CCSD(T)//ωB97X-D3(BJ) run on gas-phase dissociative ionization e⁻ + InMe2(dmp) → InMe2 + dmp⁺ (rearranged) + 2 e⁻, dmp: 3-dimethylaminopropyl (remark: not checked against measurements) finished: minimum energy thermochemically required for the reaction at 0 K = 8.29 eV
r2SCAN meta-GGA run on titanium trialuminide (I4/mmm, no. 139), vacancy-mediated vanadium diffusion, starting from V on Al's site and a vacancy of Al, whose lowest pair has V moved to Ti's site, rich limits set by the pure elements or spontaneous vacancies, ignoring other compounds (remark: this method missed its lab check; a lower, disordered structure isn't counted; an upper bound; diffusion in real samples may be far faster) finished: activation energy of diffusion with equilibrium vacancies, Ti-rich = 3.04 eV, activation energy of diffusion with equilibrium vacancies, Al-rich = 3.63 eV
RPBE//r²SCAN+rVV10 run on HBr-covered GaN(10-10) (6.1 HBr/nm², initially bare), removal of one surface atom as GaBr3(g), 0.99 nm² cell (remark: not checked against measurements; an upper bound) finished: lowest removal energy found among the sites, with any ligands supplied by the surface = 2.35 eV
HSE06 hybrid DFT run on magnesium oxide (Fm-3m, no. 225), Vac_Mg-mediated Li_Mg diffusion, path: the lowest for long-range travel, charge -3 (remark: the pair may not be bound; a rival form or path lies close; not checked against measurements) finished: lowest principal value of the elastic dipole difference, saddle point minus orientation-averaged ground state (positive = expansive) = -0.2 eV, middle eigenvalue of ΔP = P_saddle − ⟨P_ground state⟩, with ⟨ ⟩ the average over orientations (positive for lattice expansion) = 4.7 eV, highest principal value of the activation elastic dipole tensor (saddle point minus orientation-averaged ground state, positive for expansion) = 13.4 eV
HSE06 hybrid DFT run on Al7BN8 (Cm, no. 8), Cr substituting for B, an ordered alloy (remark: this method missed its lab check on levels) finished: zero-phonon line energy E_ZPL for capture of a hole by the defect with charge -1 = 2.98 eV, reorganization energy for hole capture by the q = -1 defect = 0.84 eV, average vibrational quantum for hole capture by a center of charge -1 = 78 meV, lower bound on the Huang–Rhys factor S for hole capture in charge state -1 = 10.7, crossing-point barrier for nonradiative multiphonon hole capture by the center in charge state -1 = 1.37 eV, emission peak energy for radiative hole capture in charge state -1 = 2.14 eV
r²SCAN ΔSCF run on a-InGaZnO (In:Ga:Zn = 3:2:1), O atom (neighbours Zn at 1.99 Å (which has 4 O), In at 2.07 Å (6 O), In at 2.11 Å (6 O), In at 2.61 Å (5 O); 2.44 Å from the defect) at interstitial H (charge -1; as H on metal; nearest metals In at 1.8 Å, In at 1.9 Å, Zn at 3.0 Å, In at 3.2 Å and Ga at 3.2 Å) (remark: not checked against measurements; a learned potential made the glass; usually not the lowest form at this charge; includes a lasting rearrangement of the glass; without the cell's charged background, about 0.2 eV higher per unit of positive charge) finished: core-electron binding energy shift ΔCEBE of O 1s from the O mean in the defect-free film = -0.20 eV
r²SCAN ΔSCF run on amorphous In-Ga-Zn oxide (In:Ga:Zn = 1:4:1), O atom (of a hydroxyl; neighbours Zn at 2.01 Å (which has 4 O), In at 2.16 Å (5 O); H at 0.966 Å; 0.97 Å from the defect) at interstitial H (charge -1; as a hydroxyl; nearest metals Zn at 2.7 Å, In at 2.7 Å, In at 3.1 Å, Zn at 3.2 Å and Ga at 3.3 Å) (remark: a learned potential made the glass; metals trap two of the electrons, and in HSE06 such forms are almost never as stable as charge +1; without the cell's charged background, about 0.2 eV higher per unit of positive charge) finished: core-electron binding energy shift ΔCEBE of O 1s from the O mean in the defect-free film = 0.54 eV
PBEsol on rescaled r²SCAN geometries run on nickel monosilicide (Pnma, no. 62), N_Ni–O_Ni defect pair, with both N and O off-center,, MnP type structure, 96-site supercell, 2.67 Å apart, on lattice sites 3.85 Å apart, sharing 1 host neighbour, N beside 3 Si and 1 Ni, O beside 3 Si (remark: not checked against measurements; may include binding to the vacancies beside the guests; the interaction reaches far, so further shells and periodic images may matter) finished: binding energy Eb (positive values indicate an attractive interaction) = 0.575 eV